PBEsol predicts that ordered InP0.6Sb0.4 (I-4m2, tetragonal) has an isotropic shear modulus μ (Hill approximation) of 25.52 GPa, a Young's modulus (Voigt–Reuss–Hill average) of 66.26 GPa, a C11 of 95.04 GPa, a C12 of 26.84 GPa, a C13 of 43.11 GPa and a C33 of 76.96 GPa.